compound, space group, case, functional, remark, result
dissociative electron capture by gaseous GaF(OH)₂ to form the GaF(OH)⁻ anion and neutral OH, -, -, B2GP-PLYP-D3(BJ)//ωB97X-D3(BJ), not checked against measurements, thermochemical threshold energy at 0 K 1.86 eV
Ta(NH₂)Br* → Ta(NH)Br* + H* on the N-terminated ε-TaN(101̄1) surface, -, -, r2SCAN+rVV10//rev-vdW-DF2, this method puts whole depositions too far uphill, reaction energy (each species adsorbed separately) -1.08 eV
aqueous cleavage of the Si-N bond of Si(NH2)3-NHSiH3 (a cluster model of silicon nitride) by acetic acid, -, "3 additional explicit water molecules, 1 M etchant, associative mechanism", ωB97M-V/C-PCM//B3LYP-D4, this method missed its lab check, "Gibbs energy of the reactant complex relative to the separated reactants (25 °C) 26.5 kJ/mol; Gibbs energy of the first transition state relative to the separated reactants (Si-O forms and H transfer, 25 °C) 53.3 kJ/mol; Gibbs energy of the first intermediate relative to the separated reactants (adduct, 25 °C) -0.7 kJ/mol; Gibbs energy of the second transition state relative to the separated reactants (2 H transfers, 25 °C) 23.1 kJ/mol; Gibbs energy of the second intermediate relative to the separated reactants (adduct, 25 °C) -26.4 kJ/mol; Gibbs energy of the third transition state relative to the separated reactants (Si-O forms, 25 °C) 20.4 kJ/mol"
GaN, P6₃mc, "hexagonal wurtzite, tensile loading parallel to [0001], cell otherwise free to deform", HSE06 on r2SCAN geometries, the same calculation in r2SCAN missed its lab check, ideal tensile strength (estimated at r2SCAN's peak strain) 34.8 GPa
Si-O bond-breaking step in wet etching of low-k OSG (modeled by the Si(OSiH₃)₂(CH₃)-OSiH₃ cluster) by H₃PO₄ plus H₃O⁺ in water, -, "3 extra explicit H2O, [preassociated etchant] = 1 M, direct route, no adduct", LC-ωPBE-D3(BJ)/SMD//B3LYP-D4, this method missed its lab check, "Gibbs energy of the reactant complex relative to the separated reactants (25 °C) 24.0 kJ/mol; Gibbs energy of the transition state relative to the separated reactants (Si-O forms, Si-O breaks and 2 H transfers, 25 °C) 64.2 kJ/mol; Gibbs energy of the product complex relative to the separated reactants (25 °C) 22.4 kJ/mol"
α-quartz SiO₂, -, "nitrogen-arsenic pair (N_O–As_Si), charge +1, C1 symmetry, local vibrational mode: the only one, an asymmetric Si-N-As stretch, in a phonon gap", HSE06 at r2SCAN's lattice, "its lab check passed, but had no case like this", harmonic wavenumber 951 cm-1
AlAs, F-43m, "coherent twin boundary on (111), a rotation twin, with 10×10²⁰ free holes per cm³", r2SCAN, not checked against measurements, fault energy 10.7 mJ/m²
"InGaZnO₄ (amorphous, OH coverage 6.9 nm⁻²)", -, "reaction O-H* + SiHCl3 → O-SiHCl2* + HCl (first ligand exchange), computational cell spanning 1.16 nm^2", rev-vdW-DF2//r2SCAN+rVV10, r2SCAN+rVV10 missed its lab check on barriers; a higher saddle may lie on the way; one patch of a glass that a learned potential made; other bonds change too, "activation barrier (from the adsorbed state) 0.31 eV; overall barrier (largest rise from any state to a later one, desorption included) 0.44 eV"
gaseous BH(OEt), -, name: ethoxohydridoboron, ωB97X-D3(BJ), -, zero-point energy 2.223 eV
SiO2 on the polar faces of 4H-SiC, -, "interstitial C (charge +2; 4.2 Å into the 4H-SiC from the interface at the Si face (0001) of 4H-SiC; nearest its centre are C at 0.0 Å, C at 1.2 Å and Si at 1.9 Å) in a stack", PBEsol on HSE06 geometries, atoms' shifts narrowly missed their lab check; one small model of the interface, initial-state C 1s binding-energy shift caused by the defect (one atom 1.2 Å from the defect's centre) 2.48 eV; initial-state Si 2p binding-energy shift caused by the defect (one atom 1.9 Å from the defect's centre) 0.89 eV; initial-state Si 2p binding-energy shift caused by the defect (one atom 2.0 Å from the defect's centre) 1.46 eV; initial-state Si 2p binding-energy shift caused by the defect (one atom 2.6 Å from the defect's centre) 1.33 eV; initial-state Si 2p binding-energy shift caused by the defect (one atom 2.7 Å from the defect's centre) 1.23 eV; initial-state C 1s binding-energy shift caused by the defect (one atom 2.7 Å from the defect's centre) 0.59 eV
aqueous [Cr(SO4)(H2O)5]⁺, -, "octahedral, quartet, ligand bound by 1 sulfuryl O; ligand, in any protonation state: sulfate", B3LYP-D4/C-PCM with no outer waters, -, O-H bond length of the most positive H 0.974 Å; zero-point energy 380.9 kJ/mol; coordination number of Cr 6
gas-phase electron-impact dissociative ionization V(O)H + e⁻ → O⁺ + VH + 2e⁻, -, -, ωB97M-V//ωB97X-D3(BJ), not checked against measurements, thermochemical threshold energy at 0 K 19.95 eV
a-Al₂O₃ with an OH site density of 7.2 sites/nm², -, "reaction O-H* + AlMe2(OiPr) → O-AlMe(OiPr)* + CH4 (AlMe2(OiPr) = isopropoxodimethylaluminium) at a full inhibitor layer of (dimethylamino)trimethylsilane (bound by SiMe3(NMe2) + H* → SiC3H9* + C2H7N; 2.7 per nm²), less one molecule per cell,, 1.11 nm² periodic slab model", HSE06-D3(BJ)//r2SCAN+rVV10, not checked against measurements; one patch of a glass that a learned potential made; the slab has a lower form, "transition-state energy (relative to the separated reactants) -1.65 eV; activation barrier (from the adsorbed state) 0.76 eV; shift of the transition-state energy by the inhibitor (inhibited less uninhibited surface, each at its best site) 0.23 eV; reaction energy (from the separated reactants to the adsorbed products) -2.61 eV; reaction energy (from the separated reactants to the separated products) -3.61 eV"
gaseous 1-methylcyclopentadiene (MeCpH), -, "C atom (bonded to H and 2 C; C-C 1.35 to 1.50 Å), free gas-phase molecule", r2SCAN+rVV10, -, bond length C-H 1.08 Å
ligand-exchange equilibrium [Hf(OH)₄(H₂O)₂] + NH₃ ⇌ [Hf(NH₃)(OH)₄(H₂O)] + H₂O in water, -, -, PBE0-D3(BJ)/SMD//B3LYP-D4 with 12 explicit outer waters, "not checked against measurements, and ωB97M-V/SMD's mean absolute error on binding constants is 1.8 log units", log10 of the equilibrium constant at 25 °C 2.1
"In-Ga-Zn oxide (amorphous, 2:1:1 metal atomic ratio)", -, "In atom (with a share of the trapped electrons; neighbours O at 2.12, 2.12, 2.13 and 2.58 Å; nearest metal In at 2.73 Å; 4.97 Å from the defect) at interstitial H (charge -1; as a hydroxyl; nearest metals In at 2.7 Å, In at 2.8 Å, In at 2.9 Å, Ga at 2.9 Å and Ga at 2.9 Å)", LAK on r2SCAN geometries, "such values missed their lab check, which had only other elements; a learned potential made the glass; metals trap two of the electrons, and in HSE06 such forms are almost never as stable as charge +1; includes a lasting rearrangement of the glass", quadrupole coupling C_Q of ¹¹⁵In -161 MHz; field-gradient asymmetry η 0.70
gas-phase dissociation GaF3(NHMe2)⁻ (in loosely held pieces) → GaF3⁻ + HNMe2, -, -, ωB97M-V//ωB97X-D3(BJ), not checked against measurements, dissociation energy at 0 K 0.37 eV
"MnP-type NiSi(010) + 7.0 H/nm² (random deposition, annealed)", -, "2 structures sampled and averaged, surface repeat unit of 114 Å²", PBEsol + Boltzmann transport, the same calculation in r2SCAN missed its lab check on pure metals, "diffuseness 1 - p of electron scattering (share of drift momentum lost, 0 if specular) 0.882; added resistivity times thickness per surface of a thick film (averaged over current directions) 19.17 μΩ cm nm; added resistivity times thickness per surface of a thick film (current along [100]) 13.99 μΩ cm nm; added resistivity times thickness per surface of a thick film (current along [001]) 24.32 μΩ cm nm"
"In-Ga-Zn oxide (amorphous, 2:1:3 metal atomic ratio)", -, "O atom (bonded to 2 In, 1 Ga and 1 Zn; 2.97 Å from the defect) at interstitial H (charge +1; as a hydroxyl; nearest metals Zn at 2.5 Å, In at 2.7 Å, In at 2.7 Å, In at 2.7 Å and Zn at 2.9 Å)", r2SCAN, such values missed their lab check; a learned potential made the glass; includes a lasting rearrangement of the glass, quadrupole coupling C_Q of ¹⁷O 2.34 MHz; field-gradient asymmetry η 0.47
the gas-phase silylation AlH(CH3)2 + SiH2Cl2 → Al(SiHCl2)(CH3)2 + H2, -, -, ωB97X-D3(BJ), -, reaction entropy at 298 K and 1 bar -22.7 J/(mol K); zero-point contribution to the reaction enthalpy -10.3 kJ/mol
"W native oxide, modeled as a-WO₃ with 4.1 OH/nm²", -, "inhibitor layer of butanethiol (bound by BuSH + OH* → C4H9S* + H2O), 1.46 nm² periodic slab model", ωB97M-V//r2SCAN+rVV10, r2SCAN+rVV10 missed its lab check on layers' densities and losses; one patch of a glass that a learned potential made; the full layer is unfavourable at 200 °C and 100 Pa; this layer may not form, saturation coverage (until sites run out or further molecules gain over 0.5 eV less than the first) 4.1 molecules per nm²
otherwise hydrogen-covered silicon (110) surface, -, "reaction SiHCl3(g) → SiHCl2* + Cl* (dissociative adsorption) at two top atoms that surface each other across a trough (bare Si and bare Si), 1.25 nm² simulation cell", transition-state theory on HSE06-D3(BJ)//r2SCAN+rVV10, r2SCAN+rVV10 missed its lab check on barriers, "log10 of the rate of crossing the barrier in s⁻¹ (from the gas at 1 Torr, per free site, 400 °C) 2.0; log10 of the rate of crossing the barrier in s⁻¹ (from the gas at 1 Torr, per free site, 600 °C) 1.9; log10 of the rate of crossing the barrier in s⁻¹ (from the gas at 1 Torr, per free site, 800 °C) 1.9; log10 of the rate of crossing the barrier in s⁻¹ (from the gas at 1 Torr, per free site, 1000 °C) 1.9; log10 of the rate constant of crossing the barrier in s⁻¹ (from the adsorbed state, 400 °C) 9.9; log10 of the rate constant of crossing the barrier in s⁻¹ (from the adsorbed state, 600 °C) 10.4"
fragmentation pathway [IrHCl₂]⁺ → IrCl₂ + [H]⁺ (gas phase), -, -, ωB97M-V//ωB97X-D3(BJ), not checked against measurements, dissociation energy at 0 K 6.30 eV
amorphous HfO2 with 6.7 OH per nm², -, "reaction O-H* + IMe → O* and (IMe·H)* (IMe = 1,3-dimethylimidazol-2-ylidene), 1.19 nm² cell, gas at 10 Pa", transition-state theory on rev-vdW-DF2//r2SCAN+rVV10, "this method missed its lab check on sticking probabilities; no saddle was found; one patch of a glass that a learned potential made; the product can fall back, so it assumes a further step that takes 1 s", "log10 of the net rate per site in s⁻¹, ignoring competing reactions (150 °C) -1.0; log10 of the net rate per site in s⁻¹, ignoring competing reactions (250 °C) -1.2; log10 of the net rate per site in s⁻¹, ignoring competing reactions (350 °C) -3.0; log10 of the net rate per site in s⁻¹, ignoring competing reactions (450 °C) -4.4"